Computed values

With LC-ωPBE-D3(BJ)/SMD//B3LYP-D4 with no outer waters, we obtain for the aqueous conversion of [Pb(C2H7O7P2)(H2O)4]⁺ (distorted pentagonal pyramidal, singlet, ligand bound by 2 phosphoryl O, protonated at alcohol O and phosphoryl O ×3) to [Pb(C2H7O7P2)(H2O)]⁺ (trigonal pyramidal, singlet, ligand bound by 2 phosphoryl O, protonated at alcohol O and phosphoryl O ×3) (balanced by liquid water; ligand, in any protonation state: 1-hydroxyethane-1,1-diphosphonate) (remark: not checked against measurements) a standard Gibbs energy change at 25 °C of -25.0 kJ/mol.

With DD-PBE0, we obtain for amorphous indium gallium zinc oxide (In:Ga:Zn = 3:1:2 in atomic ratio) with interstitial oxygen (at a site where it rests at charge 0 as a peroxide ion, with O bonded to Ga at 1.86 Å, In at 2.27 Å, and O bonded to Zn at 2.02 Å, In at 2.32 Å, Fermi level at the conduction band minimum, against ½O2) (remark: a learned potential made the glass; not checked against measurements, and a related check on crystals missed; one site in one model) a formation energy (charge -2) of -1.15 eV.

Calculations on Be on Si's site in 4H-SiC (P63mc) (4H polytype, charge -2, on the Si site with 4 C at 1.89 to 1.90 Å) with r2SCAN (remark: such values missed their lab check) yield an initial-state C 1s binding-energy shift from the perfect crystal (mean over 4 atoms 1.9 Å from the defect's centre) of -1.74 eV.

With LAK on r2SCAN geometries, we obtain for an O atom (bonded to 2 Ga and 1 Zn; 3.65 Å from the defect) at interstitial H (charge -1; as H on metal; nearest metals Zn at 1.7 Å, Ga at 1.7 Å, Ga at 2.6 Å, Ga at 2.6 Å and Ga at 3.3 Å) in amorphous GaZnO_x (Ga/Zn = 5/1) (remark: such values missed their lab check; a learned potential made the glass; usually not the lowest form at this charge) a quadrupole coupling C_Q of ¹⁷O of 4.81 MHz.

With r2SCAN+rVV10, we obtain for the polar Pca2₁ phase of Hf0.5Zr0.5O2 with 3.12 cat.% Zn and compensating vacancies on 1.56% of O sites (film orientation (111), biaxial strain -2%, one Zr16Hf15ZnO63 SQS, switching path: uniform, via tetragonal) (remark: the tetragonal structure is distorted) a mean travel of the anions relative to the cations of 0.555 Å and an effective charge of an anion over its travel of -1.97 e.

Calculations on an O atom (neighbours Zn at 2.12 Å (which has 4 O), In at 2.15 Å (5 O), In at 2.15 Å (6 O), In at 2.18 Å (5 O)) in amorphous In-Ga-Zn oxide (In:Ga:Zn = 10:1:1) (defect-free, quenched sample 7, 1 eV broadening, energy scale calibrated to ZnO's measured peak) with LAK with a full core hole on r2SCAN geometries (remark: such values missed their lab check; a learned potential made the glass) yield an onset of the O K-edge absorption (where the cross-section reaches 0.25 Mb) of 531.60 eV, a centroid of the O K-edge absorption (over 528 to 548 eV) of 538.27 eV, a peak energy of the O K-edge absorption (1st of 3 peaks) of 533.2 eV, a peak energy of the O K-edge absorption (2nd of 3 peaks) of 538.0 eV and a peak energy of the O K-edge absorption (3rd of 3 peaks) of 546.3 eV.

Calculations on the reaction NH2(g) + H* → NH3(g) (abstraction by a radical) at a surface N atom on H-covered InN(000-1) (H on three top atoms in four, 1.30 nm² cell) with transition-state theory on r2SCAN+rVV10 (remark: this method missed its lab check on barriers; the barrier may be largely the molecule's release from another site) yield a log10 of the rate of crossing the barrier in s⁻¹ (from the gas at 1 Torr, per free site, 400 °C) of 4.0, a log10 of the rate of crossing the barrier in s⁻¹ (from the gas at 1 Torr, per free site, 550 °C) of 4.0, a log10 of the rate of crossing the barrier in s⁻¹ (from the gas at 1 Torr, per free site, 700 °C) of 3.9, a log10 of the rate constant of crossing the barrier in s⁻¹ (from the adsorbed state, 400 °C) of 9.9, a log10 of the rate constant of crossing the barrier in s⁻¹ (from the adsorbed state, 550 °C) of 10.6 and a log10 of the rate constant of crossing the barrier in s⁻¹ (from the adsorbed state, 700 °C) of 11.0.

With DD-PBE0 on HSE06 geometries, we obtain for In on Ga's site next to Mn on Ga's site in wurtzite GaN (P63mc) (charge +1, spin 3/2, about C1 symmetry, nucleus: Ga with 4 N at 1.93 to 1.97 Å, 3.21 Å from the atom with the most spin) (remark: the isotropic part lacks core polarization) an isotropic ⁶⁹Ga hyperfine coupling a of 24.8 MHz and an axial ⁶⁹Ga hyperfine coupling b (A∥ = a + 2b) of 1.87 MHz.

With r2SCAN with HSE06 band edges, we obtain for beryllium replacing tantalum in ferroelectric lithium tantalate (growth conditions chosen to minimise the dopant's formation energy, chemical potentials of -4.85 eV (Be) and -8.51 eV (Ta) referenced to the elements) (remark: not checked against measurements) a formation energy with Fermi level at valence band top (charge +3) of 0.67 eV, a formation energy with Fermi level at valence band top (charge +2) of 1.20 eV, a formation energy with Fermi level at valence band top (charge +1) of 2.93 eV, a formation energy with Fermi level at valence band top (charge 0) of 4.88 eV, a formation energy with Fermi level at valence band top (charge -3) of 10.89 eV and a formation energy with Fermi level in mid gap of 2.73 eV.

Calculations on Pt on Hf's site in HfZrO4 (Pc) (polar orthorhombic phase, Hf and Zr in alternate (001) planes, charge -3, spin 1/2, about C1 symmetry, nucleus: Zr with 7 O at 2.02 to 2.33 Å and 1 Pt at 2.77 Å, 2.77 Å from the atom with the most spin) with DD-PBE0 on HSE06 geometries (remark: not checked against measurements; this charge is never the stable one) yield a quadrupole coupling eQVzz/h of ⁹¹Zr of -34.7 MHz.

Calculations on an ordered monolayer of the sulfonic acid C6H6O3S (R-SO3H → RSO3* + H*, R = phenyl, H* on a surface anion) on clean wurtzite ZnO(10-10) with optB88-vdW on rev-vdW-DF2 geometries (remark: this kind of calculation missed its lab check) yield a packing density with the lowest energy per molecule (out of 2.39, 2.98 and 3.98) of 2.39 molecules/nm².

Calculations on the reaction of CH3C(O)OOH with SiF2(OH)(GeH3) in water to give CH3COOH and SiF2(OH)(OGeH3) (1 M undissociated species in pure water, implicit solvent only) with r2SCAN-D4/SMD//B3LYP-D4 (remark: checked against only a few measurements) yield a Gibbs energy of reaction at 25 °C of -459.2 kJ/mol.

Calculations on strontium replacing aluminum in cubic ordered Ga0.25Al0.75P (P-43m, cubic) (alloy with an ordered atomic arrangement) with r2SCAN with HSE06 band edges + a polaron self-interaction correction (remark: a charge may not be stable; such peaks were too low in GaN; this method missed its lab check on levels) yield an emission peak if radiative (electron capture at charge 0) of 1.25 eV.

Calculations on the formation of SiH2Cl* and H* from SiH3Cl* on the Co/Si-terminated CoSi(100) slab with PF3 preadsorbed at a surface density of 4.3 nm⁻² (lateral cell area: 1.17 nm²) with optB88-vdW//rev-vdW-DF2 (remark: the same calculation in rev-vdW-DF2 missed its lab check on clean surfaces' barriers) yield a reverse activation barrier from the separately adsorbed products of 0.21 eV, an energy of the transition state relative to the gas-phase reactant of -0.95 eV and an energy of the transition state less that on the clean surface, both relative to the gas of 0.17 eV.

Calculations on (0001) cleavage of trigonal tin disulfide (P-3m1, trigonal) (1T polytype, cleaved between atomic planes 3.03 Å apart, S-terminated on both sides) with rev-vdW-DF2 on rescaled r2SCAN+rVV10 geometries (remark: not checked against measurements) yield a relaxed work of separation (both faces together, in the 1×1 cell) of 0.283 J/m², a rigid work of separation (both faces together, unrelaxed) of 0.283 J/m² and a peak traction (in rigid separation, estimated at r2SCAN+rVV10's peak opening) of 1.33 GPa.

With r2SCAN with semicore states, we obtain for a Zn atom (bonded to 4 O at 1.93 to 2.01 Å) in amorphous GaZnO_x (Ga/Zn = 1/2) (defect-free, melt-quenched sample 6) (remark: such values missed their lab check; a learned potential made the glass) a quadrupole coupling C_Q of ⁶⁷Zn of 7.4 MHz.

Calculations on tantalum replacing gallium in cubic ordered Ga0.75Al0.25P (P-43m, cubic) (alloy with an ordered atomic arrangement) with r2SCAN with HSE06 band edges (remark: a charge may not be stable) yield a lowest stable charge of -1 e.

With B3LYP-D4/C-PCM, we obtain for the aqueous cleavage of the Si-N bond of Si(OSiH3)2(NH2)-NHSiH3 (a cluster model of silicon oxynitride) by F⁻ with NH4⁺ (3 further explicit waters, etchant at 1 mol/L, its parts already together, associative path) (remark: this method missed its lab check; ωB97M-V's Si-N barriers are far below those from measured etch rates) a Gibbs energy rise at 25 °C (between the two points that set ωB97M-V's barrier) of 49.5 kJ/mol.

With r2SCAN, we obtain for a periodically ordered alloy containing 1 Zr_W per 16 W lattice sites in tungsten (Im-3m, cubic) (W15Zr cell in Pm-3m, no net charge, uniaxial-stress tension in [100], other stress components zero) a strain energy (at 15% tensile strain) of 298.1 meV/atom, a strain energy (at 17.5% tensile strain) of 368.7 meV/atom and a strain energy (at 20% tensile strain) of 436.1 meV/atom.

With r2SCAN on HSE06 geometries, we obtain for interstitial O next to interstitial O in hexagonal La2O3 (P-3m1) (charge -1, spin 1/2, about C1 symmetry, nucleus: La with 7 O at 2.34 to 2.75 Å, 4.83 Å from the atom with the most spin) (remark: this charge is never the stable one) a net spin on the atom (in its Voronoi cell) of 0.007 electrons.

Calculations on the ligand transfer F* + SiCl(CH3)3 → Cl* + SiF(CH3)3, which hands Cl to a top Zr atom (originally bonded to 5 F and 3 O) on F-terminated m-ZrO2(-111) (18.0 F nm⁻²) (A = 1.33 nm² per surface cell) with RPBE//r2SCAN+rVV10 (remark: r2SCAN+rVV10 missed its lab check on barriers; a lower path may exist; other bonds change too; the product has a lower form; the starting site has a lower form; the surface is metastable, as it has a lower form) yield an overall barrier (largest rise from any state to a later one, desorption included) of 1.66 eV.

With RPBE//rev-vdW-DF2, we obtain for the reaction Ni(dmap)2* → Ni(dmap)* + dmap* on Al/Ni-terminated NiAl(110) precovered with 1.2 dmap per nm² (1.64 nm² cell, dmap: 1-dimethylamino-2-propoxide) (remark: the layer has a lower arrangement that the search missed; the search may have missed a lower arrangement of the layer; any barrier to entering the layer is left out; DFT didn't follow the whole path) an energy of the transition state relative to the gas-phase reactant of 0.97 eV.

Calculations on an ordered monolayer of the thiol C8H18S (R-SH → RS* + ½ H2, R = octyl) on Ta-terminated (0001) face of θ-TaN with optB88-vdW on rev-vdW-DF2 geometries (remark: not checked against measurements; the uncoated surface has a lower, rebuilt form; a small difference, which magnifies errors) yield a reaction energy per added molecule (on going from 3.84 to 4.48 per nm², negative if favourable) of -4.2 eV and a reaction energy per added molecule (on going from 4.48 to 5.38 per nm², negative if favourable) of -2.1 eV.

Calculations on SiH3(NiPr2) on bare beta-Si3N4(0001) (associative (non-dissociative) adsorption at 0.67 nm⁻²) with r2SCAN+rVV10 (remark: not checked against measurements; the surface is metastable, as it has a lower form; at best metastable, as a reacted form is lower in r2SCAN+rVV10) yield an adsorption energy (negative if bound) of -1.79 eV.

Calculations on a single C adatom on the Ta(100) surface with transition-state theory on r2SCAN+rVV10 (remark: this method missed its lab check on barriers) yield a rate per path of hopping in the easiest direction (25 °C) of 3.9e-21 s⁻¹, a rate per path of hopping in the easiest direction (100 °C) of 2.1e-14 s⁻¹, a rate per path of hopping in the easiest direction (250 °C) of 9.5e-07 s⁻¹ and a rate per path of hopping in the easiest direction (400 °C) of 0.017 s⁻¹.

Calculations on an In atom (bonded to 6 O; 2.84 Å from the defect) at interstitial H (charge -1; as a hydroxyl; nearest metals Ga at 2.3 Å, Ga at 2.4 Å, In at 2.8 Å, In at 2.8 Å and Zn at 2.9 Å) in amorphous phase of In-Ga-Zn-O with 1:1:2 cation stoichiometry with HSE06 on r2SCAN geometries (remark: such values missed their lab check, which had only other elements; a learned potential made the glass; it may ionize in a larger cell; metals trap two of the electrons, and in HSE06 such forms are almost never as stable as charge +1; includes a lasting rearrangement of the glass) yield a quadrupole coupling C_Q of ¹¹⁵In of 333 MHz.

With ωB97X-D3(BJ), we obtain for the product complex of the gas-phase protolysis RuCp2 + PH3 → Ru(PH2)Cp + CpH (singlet state) a Ru-C distance (bond that the reaction breaks) of 2.12 Å, a Ru-C Mayer bond order (bond that the reaction breaks) of 2.39, a H-P distance (bond that the reaction breaks) of 2.42 Å, a H-P Mayer bond order (bond that the reaction breaks) of 0.00, a Ru-P distance (bond that the reaction forms) of 2.42 Å and a Ru-P Mayer bond order (bond that the reaction forms) of 0.83.

Calculations on AlP (F-43m) (in shear on (111) along [-1-12], other stresses relaxed) with r2SCAN (remark: past the first instability in r2SCAN) yield a lowest phonon frequency (over a small supercell's wavevectors without the translations, negative if imaginary, at 28% shear strain) of 2.00 THz and a lowest phonon frequency (over a small supercell's wavevectors without the translations, negative if imaginary, at 31.5% shear strain) of -0.65 THz.

Calculations on a Zn atom (bonded to 4 O; 3.80 Å from the defect) at interstitial H (charge +1; as a hydroxyl; nearest metals Ga at 2.4 Å, Ga at 2.6 Å, In at 2.6 Å, Zn at 2.8 Å and In at 3.3 Å) in amorphous phase of In-Ga-Zn-O with 1:4:1 cation stoichiometry with HSE06 on r2SCAN geometries (remark: such values missed their lab check; a learned potential made the glass; includes a lasting rearrangement of the glass) yield a quadrupole coupling C_Q of ⁶⁷Zn of -21.4 MHz.

With ωB97M-V//r2SCAN+rVV10, we obtain for the ligand transfer F* + AlCl2(CH3) → Cl* + AlFCl(CH3), which hands Cl to a top Al atom (originally bonded to 3 O and 3 F) on fluorinated α-Al2O3(0001), θ(F) = 15.3 nm⁻² (A = 1.37 nm² per surface cell) (remark: not checked against measurements; a surface atom is also pulled from its site) a reaction energy (from the separated reactants to the adsorbed products, before desorption) of 0.71 eV.

Calculations on atomic hydrogen on the silicon-terminated (112) face of tetragonal MoSi2 precovered with iodine at 5.6 atoms/nm² (lateral cell area: 1.24 nm²) with r2SCAN+rVV10//rev-vdW-DF2 (remark: the same calculation in rev-vdW-DF2 missed its lab check on clean surfaces; the surface itself rearranges; the search may have missed a lower arrangement of the layer) yield a formation energy (against H2(g)) of -0.30 eV and a change in adsorption energy from the clean surface (positive if weaker) of 0.33 eV.

With r2SCAN on r2SCAN+rVV10 geometries, we obtain for the reaction Si-O + NH3 → Si-NH2 + H-O of one molecule with one Si-O bond in amorphous La2Si2O7 (lowest found in a search over such bonds) (remark: barely checked against measurements; a learned potential made the glass; probably about 0.2 eV too low, to judge by coupled cluster on molecules; the search is unsure in glasses with a metal; includes a lasting rearrangement of the glass) a transition-state energy (relative to the free gas and the empty glass) of 0.74 eV.